Simulation summary

Task: estimate the DFT-PBEsol result for the beta-molybdenum digermanide(001) surface (space group I4/mmm) (8.2 Å thick).
Answer: work function 4.5 eV

Task: estimate the DFT-PBE result for the (110) surface of Rh-Al compound RhAl3 (space group P4/mmm) (8.1 Å thick).
Answer: surface energy 1.4 J/m²

Q: What does DFT-PBEsol give for the gallium aluminum indium nitride Ga3AlIn2N6 (space group P31m)?
A: The density is 6.101 g/cm³, the mean distance to the nearest neighbour is 1.950 Å, the lattice constant a is 5.692 Å, the lattice constant c is 5.333 Å, the mean distance from Al to its 4 nearest neighbours is 1.877 Å and the mean distance from In to its 4 nearest neighbours is 2.127 Å.

Q: What does r²SCAN+rVV10 give for a nanosheet of titanium tin sulfide TiSnS4 (space group C2/m) (1-layer)?
A: The ionization potential is 6.7 eV.